One impact of a neutral 15 eV Ar atom on unterminated amorphous Al2O3 (0 K slab, normal-incidence trajectory whose line lies 0.79 Å from O 0.6 Å under the top and 0.88 Å from Al 1.2 Å under the top, taken at the projectile's force maximum) was studied in r2SCAN molecular dynamics (remark: one trajectory, not a mean; a learned potential made the glass), where its force acting on the projectile equals 17.0 eV/Å, its projectile–nearest Al distance equals 1.76 angstrom and its depth z of the projectile (z = 0 at the topmost host atom, z > 0 below) equals -0.31 angstrom.